First-principles data

compound	theory	remark	thermochemical threshold energy at 0 K [eV]
gas-phase dissociative electron attachment e⁻ + Ta(NEt)H3 → TaH3 + NEt⁻	B2GP-PLYP-D3(BJ)//ωB97X-D3(BJ)	not checked against measurements	6.68